Simulation summary

SbGa2P2As [Imm2, no. 44], (100) facet, film 3.9 angstroms in thickness by PET-OMAD-S (machine-learned potential) -> surface energy 0.55 J/m²
pyrite PdSe2, (010) facet, film 12.5 angstroms in thickness by PBEsol -> surface energy 0.36 J/m²
InAl2P3 [P3m1, no. 156], (11-20) facet, film 4.0 angstroms in thickness by PBEsol -> surface energy 0.69 J/m²
MnRuP2 [Pmc21, no. 26], (010) facet, film 6.1 angstroms in thickness by PBE -> surface energy 2.28 J/m²
CoCu3Sn4 [P-3m1, no. 164], (10-10) facet, film 3.5 angstroms in thickness by SevenNet-l3i5 (machine-learned potential) -> surface energy 0.67 J/m²
Ga2CS [R3m, no. 160], (11-20) facet, film 5.3 angstroms in thickness by PBEsol -> surface energy 1.24 J/m²
VCoNiSi3 [R3m, no. 160], (11-20) facet, film 7.6 angstroms in thickness by MACE-MPA-0 (machine-learned potential) -> surface energy 1.69 J/m²
B1 ScSe, (001) facet, film 13.5 angstroms in thickness by rSCAN (remark: doubtful: it includes the strain energy of another functional's geometry) -> surface energy 0.35 J/m²